DFT results

[DFT-PBEsol] Y4SiSb2 [#122], As atom occupying a Sb lattice site (As_Sb), 1 in 8: DOS within ~0.4 eV of EF = 0.777 states/eV per atom
[WC] KNaPdSe2 [Cmc21], (110) surface, 3.6 Å film (remark: doubtful: it includes the strain energy of another functional's geometry): surface energy = 0.62 J/m²
[PBEsol+DMFT] VSe2 [#194]: largest long-lived d-shell local moment in the paramagnetic state = 0.606 μB, maximum instantaneous local moment of a d shell = 1.919 μB, effective mass enhancement = 1.595
[WC] Ti5W [#65]: DOS within ~0.4 eV of EF = 1.480 states/eV per atom
[DFT-PBEsol] MgHg3Zn2S6 [#8], As atom occupying a S lattice site (As_S) (next to 2 Hg and 2 Zn), 1 in 18: computed largest energy gap near the Fermi level = 0.492 eV, computed energy separation between the highest filled and lowest empty states = 0.000 eV
[DFT (r2SCAN)] VRuCoGa [P4mm], (110) surface, 6.3 Å film (remark: doubtful): DOS within ~0.2 eV of EF = 0.586 states/eV per atom, spin polarisation in the vicinity of the Fermi level = -24.00 %, largest atomic spin magnetic moment = 1.093 μB
[hybrid DFT (HSE06)] Cd2OS [#8], Se atom occupying a S lattice site (Se_S) (site 1 of 2), 25% Se: computed largest energy gap near the Fermi level = 0.921 eV, computed energy separation between the highest filled and lowest empty states = 0.921 eV
[DFT (LDA)] Co3IrAl4 [#47]: DOS within ~0.4 eV of EF = 0.451 states/eV per atom
[DFT (r2SCAN)] MgCd2Hg4Te7 [#1], Ag atom occupying a Hg lattice site (Ag_Hg) (site 2 of 4), 1 in 8: energy of substitution = 0.59 eV
[r2SCAN+SOC] Ta2IrGa3 [#194], neutral Ga vacancy defect (Vac_Ga), 36-atom cell, from the pure elements (remark: doubtful: it includes the strain energy of another functional's geometry): defect formation energy = 1.34 eV
[DFT (r2SCAN)] TlIn4I5 [Immm], (100) surface, 4.8 Å film: surface energy = 0.09 J/m²
[WC] ordered Rb0.5K0.5CO [#63] (remark: doubtful: it includes the strain energy of another functional's geometry): formation energy = -0.82 eV per atom
[hybrid DFT (HSE06)] ordered ZnSiP0.5Sb1.5 [#5]: formation energy = -0.09 eV per atom
[r2SCAN+SOC] MoN [#194], Na atom occupying a Mo lattice site (Na_Mo) (site 1 of 2), 6.25% Na: DOS within ~0.4 eV of EF = 0.357 states/eV per atom
[hybrid DFT (HSE06)] PdSe2 [Pa-3], C substituting for Se, 1 in 16: DOS within ~0.4 eV of EF = 0.422 states/eV per atom
[hybrid DFT (HSE06)] Hf4ZnGaN2 [#187], neutral Zn vacancy defect (Vac_Zn), 32-atom cell: DOS within ~0.4 eV of EF = 0.314 states/eV per atom